When Ba2Ag intermetallic (space group P-3m1, No. 164) is calculated with PBEsol, the D(E) averaged from about 0.4 eV below to about 0.4 eV above EF is 1.016 states/eV per atom.